| Crystal | Space group | Functional | Calculated widest gap near the Fermi level [eV] | Calculated gap between filled and empty levels [eV] |
|---|---|---|---|---|
| Ge3Si3N8 | P-6 | PBE0@PBE | 5.552 | 5.552 |